First-principles data

Formula & Space group & Case & Functional & Remark & Result \\
\hline
rhombohedral Pd4 Y3 & No. 148 & after r2SCAN structural relaxation & r2SCAN & - & ballistic conductance per unit area across the (0001) plane 0.319 ×10¹⁵ S/m²; ballistic conductance per unit area across the (10-10) plane 0.285 ×10¹⁵ S/m²; ballistic conductance per unit area across the (11-20) plane 0.286 ×10¹⁵ S/m²; ballistic conductance per unit area across the (10-11) plane 0.309 ×10¹⁵ S/m² \\
bare Al(111) & - & reaction Ru(dmbd)(CO)3 → Ru(dmbd)(CO)2* + CO* (dissociative adsorption; dmbd = 2,3-dimethylbutadiene), 1.10 nm² cell & transition-state theory on rev-vdW-DF2//r2SCAN+rVV10 & r2SCAN+rVV10 missed its lab check on barriers; a higher saddle may lie on the way & log10(k/s⁻¹) from the adsorbed state at 100 °C 6.6; log10(k/s⁻¹) from the adsorbed state at 200 °C 8.0; log10(k/s⁻¹) from the adsorbed state at 300 °C 8.9; log10(k/s⁻¹) from the adsorbed state at 400 °C 9.5 \\
Al3Sc & Pm-3m & free-standing 0.55 nm diameter [110] nanowire, 8 atoms per repeat, as Al6Sc2 & PBEsol on rescaled r2SCAN geometries & this method missed its lab check on elements' work functions & Φ 3.48 eV \\
rutile tin dioxide & - & vanadium substitutional on Sn, q = +1, defect density 1×10²⁰ cm⁻³, without phonon-carrier scattering, orientational average & HSE06 (partly with r2SCAN force constants) + T-matrix and Boltzmann transport & the same calculation in r2SCAN missed its lab check on dopants that give free carriers; the defect's scattering is probably a little low; the change in the bonds probably reaches beyond the atoms calculated; rough, as an atom is too loosely held to be harmonic & lattice thermal conductivity κ$_{L}$ at 300 K including only the force-constant perturbation of the defect 35.3 W/mK \\
reaction Ni(dmap)* → Ni* + dmap* on Ni-terminated δ-Ni2Si(100) (axes b < a < c) & - & dmap: 1-dimethylamino-2-propoxide & optB88-vdW//rev-vdW-DF2 & this method puts whole depositions too far uphill & reaction energy relative to isolated adsorbed species, without coadsorbate interactions -0.06 eV \\
an O vacancy holding one H in amorphous In-Zn oxide (In:Zn = 1:2) & - & mean over sites & DD-PBE0 & a learned potential made the glass; not checked against measurements; in r2SCAN it would probably ionise first at some sites & lowest saddle-point energy relative to the metal-bound H state for a single hop to a hydroxyl, q = +1 1.31 eV; min. hopping barrier (single hop), H moving among metals, charge state +1 1.64 eV \\
a-In$_{2}$O$_{3}$ & - & In atom (bonded to 5 O; 3.91 Å from the defect) at an O vacancy holding two H (charge +2; as one H on metal and a hydroxyl; the missing O was bonded to 4 In; nearest metals In at 2.0 Å, In at 2.1 Å, In at 2.7 Å, In at 2.8 Å and In at 3.8 Å) & r2SCAN & not checked against measurements; a learned potential made the glass; without the cell's charged background, about 0.2 eV higher per unit of positive charge; with the core hole its sign may differ & ΔE$_{B}$(In 1s, initial state) with respect to the pristine-film In average -0.13 eV; initial-state chemical shift of the In 1s XPS binding energy from the same atom's defect-free value 0.05 eV \\
SiCl3 adsorbed on Si-terminated NiSi2(111) & - & - & RPBE//rev-vdW-DF2 & the same calculation in rev-vdW-DF2 missed its lab check & formation energy E$_{f}$ with respect to gaseous HCl, SiH$_{4}$ and H$_{2}$ -2.31 eV \\
atomic I on W(110) & - & - & r2SCAN+rVV10//rev-vdW-DF2 & the same calculation in rev-vdW-DF2 missed its lab check & energy of adsorption (negative = exothermic) -3.85 eV; formation energy relative to HI(g) and H$_{2}$(g) -2.76 eV \\
monoclinic Al3 N4 Y1 & No. 8 & As$_{Y}$, atomically ordered alloy & DD-RSH-CAM & - & nearest-neighbour As–N distance, charge state +2 1.78 Å; arsenic displacement from the lattice site in the +2 charge state 0.04 Å; nearest-neighbour As–N distance, charge state 0 1.84 Å; arsenic displacement from the lattice site in the 0 charge state 0.11 Å \\
CCCCC adsorbed on Si-terminated TaSi2(10-12) & - & - & rev-vdW-DF2 & - & minimum adsorbate–surface C–Si distance 1.85 Å; minimum adsorbate–surface C–Ta distance 2.20 Å; r$_{max}$(C–C), adsorbate-internal bonds 1.47 Å \\
F atom loss from gas-phase WF$_{3}$Cl$_{2}$⁻ to give WF$_{2}$Cl$_{2}$⁻ & - & - & ωB97M-V//ωB97X-D3(BJ) & not checked against measurements & E$_{diss}$ at 0 K 5.23 eV \\
amorphous mixed oxide of indium, gallium and zinc in the atomic proportions 4:1:1 & - & O atom (bonded to 4 In; 2.92 Å from the defect) at interstitial H (charge +1; as a hydroxyl; nearest metals In at 2.7 Å, Ga at 2.7 Å, In at 2.7 Å, In at 2.8 Å and In at 2.9 Å) & LAK on r2SCAN geometries & such values missed their lab check; a learned potential made the glass & ¹⁷O quadrupolar coupling constant C_Q 1.03 MHz \\
low-density amorphous InGaZnO$_{4}$ (5.24 g/cm³) & - & In atom (bonded to 6 O; to 5 O without the defect; 2.60 Å from the defect) at interstitial H (charge +1; as a hydroxyl; nearest metals Ga at 2.3 Å, Zn at 2.6 Å, In at 2.6 Å, Zn at 3.1 Å and Zn at 3.4 Å) & r2SCAN & not checked against measurements; a learned potential made the glass; without the cell's charged background, about 0.2 eV higher per unit of positive charge; with the core hole its sign may differ & ΔE$_{B}$(In 1s, initial state) with respect to the pristine-film In average -0.05 eV; initial-state chemical shift of the In 1s XPS binding energy from the same atom's defect-free value 0.45 eV \\
aqueous cleavage of the B-N bond of B(NH2)(OH)-NHB(NH2)2 (a cluster model of boron nitride) by HF2⁻ & - & 3 extra explicit H2O, [etchant] = 1 M, associative pathway & LC-ωPBE-D3(BJ)/SMD//B3LYP-D4 & this method missed its lab check & overall free-energy barrier ΔG‡ (25 °C, largest climb from the reactants or any earlier minimum) 57.9 kJ/mol; lg(k/s⁻¹) per bond from Eyring theory at 25 °C and c(etchant) = 1 mol/L 2.7 \\
cubic copper (Cu) & No. 225 & shear plane (110), shear direction [1-10], remaining stresses zero & r2SCAN & not checked against measurements & critical engineering shear strain at the stress peak 14 % \\
AlMe3 adsorbed on bare monoclinic HfO2(-111) & - & intact molecule, surface coverage 0.76 nm^-2 & HSE06-D3//r2SCAN+rVV10 & not checked against measurements; counts from the monomer, though the vapour can be largely dimers & adsorption energy, defined as E(adsorbate/surface) − E(surface) − E(free adsorbate) -2.49 eV \\
the aqueous cleavage of the Si-O bond of SiF3-OSO2OH (a cluster model of SiO2 in sulfuric acid) by HF2⁻ & - & 3 further explicit waters, etchant at 1 mol/L, associative path & ωB97M-V/C-PCM//B3LYP-D4 & this method missed its lab check; no saddle was found, so a constrained structure stands in for it & ΔG$_{TS1}$ relative to the sum of the isolated reactants (Si–F bond making, T = 25 °C) -48.2 kJ/mol \\
bare (100)-oriented silicon surface with asymmetric dimers in a primitive (2×2) pattern & - & surface Si atom (bonded to 3 Si, and to Cl of the adsorbate; 0.5 Å below the adsorbate-free surface's top heavy atom; one of 2 alike) beside intact adsorbed InCl3, coverage 0.85 × 10¹⁴ cm⁻² & r2SCAN ΔSCF on r2SCAN+rVV10 geometries & its lab check passed, but had no case like this; partly dissociated, with a bond stretched by over 18%; at best metastable, as a reacted form is lower & Si 2p3/2 binding energy (referenced to the vacuum level of the adsorbate-free surface, calibrated to one measured line) 104.89 eV; Si 2p3/2 CLS relative to the substrate component 0.65 eV; initial-state component of the Si 2p3/2 binding energy shift with respect to the substrate line 0.47 eV; Si 2p3/2 final-state shift vs. the substrate line 0.18 eV \\
wurtzite GaN & P63mc & interstitial F next to interstitial H, charge 0, Cs symmetry, local vibrational mode: the 7th highest of 8, in a phonon gap & r2SCAN & its lab check passed, but had no case like this & H→D isotope shift of the defect's harmonic vibrational frequency -12.3 cm-1; ν(H)/ν(D) (harmonic, H → D at the defect) 1.026; harmonic ¹⁴N → ¹⁵N isotope shift for an N atom 1.01 Å from the defect H atom -9.2 cm-1 \\
zinc-blende boron arsenide & - & Ga$_{B}$, using elemental reference phases for the atomic chemical potentials & HSE06 & not checked against measurements & formation energy with the Fermi level at midgap 1.03 eV; energetically most favorable charge state, Fermi level halfway between VBM and CBM 0.00 e; formation energy (charge 0, Fermi level at VBM) 1.03 eV \\
P63mc ZnO containing 2.6×10²¹ cm⁻³ of Br_O substitutional defects (6.25% of O sites) & - & periodic neutral impurities, r2SCAN lattice of the undoped host, spin-orbit coupling neglected & TASK on r2SCAN geometries & not checked against measurements & number of conduction electrons per impurity atom 1 \\
wurtzite GaN co-doped with Ca (33.3% of cation sites) and Ta (16.7% of cation sites) & - & zero stress, single Ga$_{24}$Ca$_{16}$Ta$_{8}$N$_{48}$ SQS, homogeneous polarization switching via the nonpolar h-BN-like phase & PBEsol & not checked against measurements & polarization reversal barrier 92.0 meV per formula unit; E$_{reversed}$ − E$_{initial}$ (dopants fixed in place) -15.0 meV per formula unit; spontaneous polarization P$_{s}$ (half the switched charge along c) 108.3 μC cm⁻² \\
gaseous Hf(MeCp)(OMe)3 & - & - & PBE0-D3(BJ) & - & closest Hf-C separation between the central atom and its ligands 2.510 Å; longest center-to-ligand Hf-C distance 2.534 Å; coordination bond length Hf-O, central atom to ligand 1.926 Å; IAO atomic charge at the Hf center 1.49 e; q$_{Bader}$(Hf), central atom 2.56 e \\